| Formula | Space group | System | Theory | Remark | Result | experiment |
|---|---|---|---|---|---|---|
| Mn2SbBr | R3m | - | r2SCAN+rVV10 | - | density of states within about 0.2 eV of the Fermi level 0.347 states/eV per atom; mean Fermi velocity 3.829 10⁵ m/s; largest spin moment on one atom 3.660 μB | - |
| TiRu2Al intermetallic | Fm-3m, cubic | using the TiNi2Al cell parameters | PBE | - | density of states within about 0.2 eV of the Fermi level 0.829 states/eV per atom; mean Fermi velocity 3.565 10⁵ m/s; shear modulus (Hill average) 123.5 GPa; Young's modulus (Hill average) 327.3 GPa; elastic constant C11 469.5 GPa; elastic constant C12 231.9 GPa | - |
| ZrMoCN | P3m1 | -1.5% uniaxial strain along [0001] | r²SCAN | - | density of states within about 0.2 eV of the Fermi level 0.638 states/eV per atom; mean Fermi velocity 3.178 10⁵ m/s; energy relative to the unstrained cell 1.004 meV/atom; uniaxial stress, positive in tension -2.294 GPa | - |
| Mg2TlIn intermetallic | F-43m, cubic | - | r²SCAN | - | density of states within about 0.2 eV of the Fermi level 0.382 states/eV per atom | - |
| Ga2Se2Te | R-3m, rhombohedral | - | rev-vdW-DF2 | - | density of states within about 0.2 eV of the Fermi level 0.303 states/eV per atom | - |
| palladium iridium silicide (PdIrSi) | Amm2, orthorhombic | using the PdNiSi cell parameters | PBE | - | density of states within about 0.2 eV of the Fermi level 0.527 states/eV per atom | - |
| TiNi4Al intermetallic | F-43m, cubic | - | PBEsol | - | density of states within about 0.2 eV of the Fermi level 0.862 states/eV per atom | - |
| Nb3Ga intermetallic | Pm-3n, cubic | using the V3Ga cell parameters | PBEsol | - | density of states within about 0.2 eV of the Fermi level 0.952 states/eV per atom | - |
| hafnium niobium nitride (HfNbN2) | P-6m2, hexagonal | P = 15 GPa | PBE | - | density of states within about 0.2 eV of the Fermi level 0.329 states/eV per atom; mean Fermi velocity 4.757 10⁵ m/s | - |
| Hf4CN | I-4m2, tetragonal | - | PBEsol | - | density of states within about 0.2 eV of the Fermi level 0.392 states/eV per atom | - |
| BiFeO3 | R3c | -1% biaxial strain in the (0001) plane | WC | not the ground state | density of states within about 0.2 eV of the Fermi level 0.606 states/eV per atom; spin polarisation near the Fermi level -63.15 %; largest spin moment on one atom 2.672 μB | unstrained BiFeO3 (R3c): ordered moment = 3.75 μB (for Fe) |
| tungsten niobium selenide (WNbSe4) | P-6m2, hexagonal | - | optB88-vdW | - | density of states within about 0.2 eV of the Fermi level 0.498 states/eV per atom | - |